r2SCAN+rVV10 gives Sc2Ag3Sb3 (Im-3m) a net spin moment of 0.00 μ_B/atom.
r2SCAN+U gives Fe2O2(TeO3) (P21/c) a net spin moment of 0.00 μ_B/atom.
r2SCANh predicts that Na2NiH6 (Fm-3m) has a net spin moment of 0.00 μ_B/atom.
DFT-r2SCAN gives ScNb3B8 (P6/mmm) a net spin moment of 0.00 μ_B/atom.
DFT-r2SCAN predicts that Ba₃FeN₅W (Pmma, no. 51) has a net spin moment of 0.00 μ_B/atom.
DFT-r2SCAN predicts that TiRu2O6 (P-421m) has a net spin moment of 0.00 μ_B/atom.
r2SCAN+rVV10 gives Al2ZrS5 (I41/amd) a net spin moment of 0.00 μ_B/atom.
r2SCAN+rVV10 gives S₄SnTe (P3̄m1, no. 164) a net spin moment of 0.00 μ_B/atom.
r2SCAN+rVV10 gives AlO₆SnTa (P4₂nm, no. 102) a net spin moment of 0.00 μ_B/atom.
DFT-r2SCAN gives CoGe (P2₁/c, no. 14) a net spin moment of 0.00 μ_B/atom.
DFT-r2SCAN predicts that Li₆O₄ (P3₁12, no. 151) has a net spin moment of 0.00 μ_B/atom.
r2SCAN+rVV10 predicts that AgFe₅Se₂ (P4/mmm, no. 123) (remark: the magnetic order is undecided) has a net spin moment of 1.92 μ_B/atom.
r2SCAN+rVV10 predicts that BiPtS₃ (P3, no. 143) has a net spin moment of 0.00 μ_B/atom.
DFT-r2SCAN gives FeLiRhSn (F4̄3m, no. 216) a net spin moment of 0.96 μ_B/atom.
DFT-r2SCAN predicts that B₂Co₂MnMo (P2₁/m, no. 11) has a net spin moment of 0.00 μ_B/atom.
r2SCAN+rVV10 gives CMg₂N₂O (C2/m, no. 12) a net spin moment of 0.00 μ_B/atom.
r2SCAN+rVV10 gives half-Heusler NiSbV a net spin moment of 0.67 μ_B/atom.
DFT-HSE06 predicts that LaN₆NbTa₂ (P2₁/c, no. 14) has a net spin moment of 0.00 μ_B/atom.
DFT-r2SCAN gives AgInZr (F4̄3m, no. 216) a net spin moment of 0.00 μ_B/atom.
DFT-r2SCAN predicts that Ba2FeN (I4/mcm) has a net spin moment of 0.00 μ_B/atom.
DFT-r2SCAN gives VPd2 (Cmcm) a net spin moment of 0.00 μ_B/atom.
r2SCAN+U predicts that Mg₃O₅V₂ (Immm, no. 71) has a net spin moment of 0.00 μ_B/atom.
DFT-r2SCAN gives Cs₂I₅KLi₂ (C2/m, no. 12) a net spin moment of 0.00 μ_B/atom.
DFT-r2SCAN predicts that Ba₂O₆SeSr (Fm3̄m, no. 225) has a net spin moment of 0.00 μ_B/atom.